Calculated properties

Crystal	Symmetry	Method	Result
AcCrUO6	#163	r²SCAN+U	Cr–O nearest-neighbor distance 2.00 Å; U–O nearest-neighbor distance 2.08 Å; Ac–O nearest-neighbor distance 2.54 Å
La5Mg8Si8	C2/m	r2SCAN meta-GGA	distance between nearest silicon atoms 2.42 Å; Mg–Si nearest-neighbor distance 2.62 Å; La–Si nearest-neighbor distance 3.08 Å
Sr3In2Ga4	#12	r2SCAN meta-GGA	distance between nearest gallium atoms 2.44 Å; In–Ga nearest-neighbor distance 2.64 Å; Sr–Ga nearest-neighbor distance 3.45 Å
Ca3C3S	Cm	r2SCAN meta-GGA	distance between nearest carbon atoms 1.33 Å; Ca–C nearest-neighbor distance 2.34 Å; Ca–S nearest-neighbor distance 2.82 Å
La2NiPt3Ga4	#115	r2SCAN meta-GGA	Ni–Ga nearest-neighbor distance 2.48 Å; Pt–Ga nearest-neighbor distance 2.48 Å; La–Pt nearest-neighbor distance 3.30 Å
ordered Ba0.5Sr0.5Al	#38	r2SCAN meta-GGA	distance between nearest aluminum atoms 2.65 Å; Sr–Al nearest-neighbor distance 3.46 Å; Ba–Al nearest-neighbor distance 3.56 Å
Ti6BSb2	#189	r2SCAN meta-GGA	Ti–B nearest-neighbor distance 2.36 Å; Ti–Sb nearest-neighbor distance 2.80 Å
C11H14BrNO2	#2	r²SCAN+rVV10	C–Br nearest-neighbor distance 1.91 Å